{"formula": "LaAg(IO3)4", "sg": "Cc", "xc": "r2SCAN+rVV10", "average volume per atom [Å^3/atom]": 15.9}
{"formula": "Cr₄O₃F₉", "sg": "#1", "xc": "r2SCAN+U", "average volume per atom [Å^3/atom]": 11.3}
{"formula": "CuSn₂TeS₃", "sg": "#166", "xc": "r2SCAN+rVV10", "average volume per atom [Å^3/atom]": 24.1}
{"formula": "Nd₂(CO₃)₃", "sg": "#199", "xc": "r²SCAN", "average volume per atom [Å^3/atom]": 14.8}
{"formula": "BaCuZn₃", "sg": "#63", "xc": "r²SCAN", "average volume per atom [Å^3/atom]": 19.7}
{"formula": "Nb₂V₃Ru", "sg": "#166", "xc": "r²SCAN", "average volume per atom [Å^3/atom]": 15.2}
{"formula": "RbSrBr₃", "sg": "#148", "xc": "r2SCAN+rVV10", "average volume per atom [Å^3/atom]": 40.6}
{"formula": "LaYAg₄", "sg": "#65", "xc": "r²SCAN", "average volume per atom [Å^3/atom]": 22.8}